Compound & Symmetry & Case & Theory & Remark & Result \\
\hline
Al on Ga's site with added F near the interface of amorphous Al2O3 on amorphous InGaZnO4 & - & 2.2 Å into the amorphous InGaZnO4 from interface 1 & DFT-HSE06 & one site in one model; a metastable level; this method missed its lab check & defect level (+1/0) above E$_V$ of a-InGaZnO$_4$ 1.45 eV \\
amorphous multicomponent oxide with In, Ga and Zn cations in a mole ratio of 1:2:1 & - & O atom (neighbours Ga at 1.84 Å (which has 4 O), Ga at 1.89 Å (4 O), In at 2.17 Å (5 O); 2.66 Å from the defect) at an O vacancy (charge 0; the missing O was bonded to 3 Ga; nearest metals Ga at 1.6 Å, Ga at 1.6 Å, Ga at 2.4 Å, Ga at 3.2 Å and Zn at 3.4 Å), spectrum broadened by 1 eV, photon energies calibrated using the experimental ZnO peak & r2SCAN with half a core hole & such values missed their lab check; a learned potential made the glass & O K-edge absorption onset at a cross section of 0.25 Mb 532.21 eV; centroid energy of the O K-edge absorption spectrum between 528 and 548 eV 538.93 eV; X-ray absorption peak energy E$_p$ (O K edge, 1st of 5 peaks) 533.5 eV; energy of the 2nd of 5 maxima in the oxygen K-edge X-ray absorption spectrum 535.5 eV; E$_{peak}$ (O K-edge absorption, peak 3 of 5) 537.4 eV; O K-edge XAS peak position (4th of 5 peaks) 540.5 eV \\
regular Si-Si bond with added H near the interface of nitrided SiO2 on Si(001) & - & 1.2 Å from interface 1 on the Si side & DFT-r2SCAN & one site in one model; not checked against measurements & binding energy (positive = bound) relative to interstitial H located 8.6 Å into the Si, with the Fermi level at the Si valence band maximum 0.91 eV; binding energy with respect to the hydrogen interstitial 8.6 Å deep in the silicon (positive when bound) for a Fermi level in the middle of the silicon band gap 0.91 eV; E$_{bind}$ w.r.t. interstitial H lying 8.6 Å into the Si (ε$_F$ = E$_{CBM}$ of Si, positive if exothermic) 0.90 eV \\
hexagonal La$_2$O$_3$ & - & Na at an interstitial site, in the energetically most favorable arrangement on its migration route & DFT-r2SCAN & not checked against measurements & ΔV$_{rel}$ (q = +1, E$_F$ = E$_V$) 6.7 Å³; relaxation volume of the defect with charge +1, electron chemical potential at the CBM 7.0 Å³ \\
wurtzite GaN & P63mc & Sr on Ga's site & DD-RSH-CAM & this method missed its lab check on levels & PL FWHM (300 K, electron capture, initial charge 0) 0.52 eV \\
C & Fd-3m, cubic & Ni at an interstitial site & DFT-r2SCAN & a lower state may be missing & number of singly occupied orbitals in the +1 charge state 1; number of singly occupied orbitals in the 0 charge state 0.0; local magnetic moment on the Ni atom in charge state +1, within its PAW sphere 0.30 μ_B \\
alpha-SnO & P4/nmm & P on Sn's site & r2SCAN+rVV10 & - & d$_{min}$(P–O), q = +1 1.63 angstrom; phosphorus displacement from the lattice site in the +1 charge state 0.61 angstrom \\
amorphous SiO$_2$ surface bearing 4.1 OH groups per nm² & - & reaction O-H* + Ti(NMe2)4 → O-Ti(NMe2)3* + HNMe2 (Ti(NMe2)4 = tetrakis(dimethylamido)titanium) at a full inhibitor layer of acetic acid (bound by AcOH + OH* → C2H3O2* + H2O; 3.4 per nm²), surface cell area 1.45 nm², p = 10 Pa & transition-state theory on optB88-vdW//r2SCAN+rVV10 & not checked against measurements; from a constrained structure, not a true saddle; one patch of a glass that a learned potential made; the slab has a lower form; with estimated vibrations & lg(r$_{net}$ / s⁻¹) per site, competing pathways excluded, T = 150 °C -5.9; lg(r$_{net}$ / s⁻¹) per site, competing pathways excluded, T = 250 °C -5.7; lg(r$_{net}$ / s⁻¹) per site, competing pathways excluded, T = 350 °C -5.6 \\
Ta3Al2C & P4132 & r2SCAN structure & LAK + Boltzmann transport with a constant mean free path & not checked against measurements & transverse ordinary magnetoresistance Δρ/ρ$_0$ (three-axis mean, B × mean free path = 100 T·nm) 4.3 %; transverse ordinary magnetoresistance Δρ/ρ$_0$ (three-axis mean, B × mean free path = 1000 T·nm) 150 %; longitudinal orbital magnetoresistance Δρ/ρ at Bℓ = 100 T nm, averaged over three axes 1.6 %; longitudinal orbital magnetoresistance Δρ/ρ at Bℓ = 1000 T nm, averaged over three axes 22 % \\
(20-25) twin grain boundary in WC-structure TaN & - & - & DFT-PBEsol & not checked against measurements & W$_{sep}$ (work of separation) 5.04 J m-2 \\
gaseous Zn(OH)2 & - & name: dihydroxozinc & CCSD(T)//ωB97X-D3(BJ) & not checked against measurements & vertical IP 11.36 eV; IE_ad 10.98 eV; adiabatic electron affinity 0.17 eV; negative-ion vertical detachment energy 1.38 eV \\
Ni$_2$Si & Pnma, orthorhombic & randomly placed interstitial O atoms, concentration of 3.1 per 100 host sites & DFT-PBEsol & - & electronic density of states at the Fermi energy, N(E$_F$) 0.42 states/(eV atom) \\